First-principles data

amorphous Al2O3 bearing 7.2 fluorine atoms per square nanometer, O atom (bonded to H and O, and to Al of the surface) of intact adsorbed H2O2, coverage 0.90 per nm² | r2SCAN ΔSCF on r2SCAN+rVV10 geometries (remark: not checked against measurements; one small patch, and a learned potential made the glass; the surface is metastable, as it has a lower form; a bond of the surface opens) | ΔBE_i(O 1s) vs. gas-phase H2O2, O bonded to H and O: 2.79 eV
pristine bixbyite-type In2O3(111), surface O atom (bonded to 2 In, and to N of the adsorbate; 0.1 Å below the adsorbate-free surface's top heavy atom) beside reacted NF3 (split into NO (with O from the slab, on O) and 3 × F (on In)), coverage 0.56 per nm² | r2SCAN ΔSCF on r2SCAN+rVV10 geometries (remark: its lab check passed, but had no case like this; other products may be lower) | O 1s XPS shift due to initial-state effects, measured from the substrate's own peak: 1.95 eV
α-cristobalite SiO2(101) with 4.9 single silanols per nm², O atom (in C6H15O6Si; bonded to 2 O) of the adsorbed product of the step O-Si(OEt)3* + O3 → O-Si(OEt)2(OCHMe-OOOH)* (earlier: Si(OEt)4 binds at O-H and loses OEt as EtOH), coverage 0.61 per nm² | r2SCAN ΔSCF on r2SCAN+rVV10 geometries (remark: its lab check passed, but had no case like this; the product may have lower forms) | O 1s XPS shift due to initial-state effects, measured from the substrate's own peak: 3.35 eV
clean monoclinic HfO2(-111) surface, O atom (in C11H10Co2O5; bonded to C, and to Hf of the surface; one of 2 alike) of the adsorbed product of the step CCTBA → CO* + C11H10Co2O5* (CCTBA dissociates at its Co-C bond), coverage 0.76 per nm² | r2SCAN ΔSCF on r2SCAN+rVV10 geometries (remark: not checked against measurements; the product may have lower forms) | initial-state part of the O 1s shift (relative to O bonded to C in gaseous CCTBA): 0.66 eV
hydroxyl-terminated beta-Ga2O3 (010) surface carrying 5.8 OH/nm² at terminal sites and 5.8 OH/nm² at bridging sites, O atom (in C2H6GaO3; bonded to O and C) of the adsorbed product of the step O-GaMe2* + O3 → O-GaMe(OOOMe)* (earlier: GaMe3 binds at O-H and loses Me as CH4), coverage 0.73 per nm² | r2SCAN ΔSCF on r2SCAN+rVV10 geometries (remark: its lab check passed, but had no case like this; the product may have lower forms) | O 1s XPS shift due to initial-state effects, measured from the substrate's own peak: 2.33 eV
hydroxylated hexagonal La2O3(0001), with 10.0 OH per nm², O atom (in C4H13HfN2O; bonded to H and Hf; accepting an H bond from O) of the adsorbed product of the step O-Hf(NMe2)3* + H2O → O-Hf(NMe2)2(OH)* + HNMe2 (earlier: Hf(NMe2)4 binds at O-H and loses NMe2 as HNMe2), coverage 0.83 per nm² | r2SCAN ΔSCF on r2SCAN+rVV10 geometries (remark: not checked against measurements; one of several forms of this termination; the surface is metastable, as it has a lower form; the product may have lower forms) | O 1s BE shift, initial-state part (reference: O bonded to 2 H in gas-phase H2O): -2.58 eV
(10-10) surface of β-Si3N4 with NH2 and NH coverages of 4.5 and 4.5 nm⁻², O atom (in O2; bonded to O, and to Si of the surface; accepting an H bond from N) of reacted O3 (split into H2NO (with NH2 from the slab, with no bond to the surface) and O2 (on Si)), coverage 0.76 per nm² | r2SCAN ΔSCF on r2SCAN+rVV10 geometries (remark: not checked against measurements; other products may be lower) | initial-state term of ΔEB(O 1s) relative to O bonded to O in gaseous O3: -2.51 eV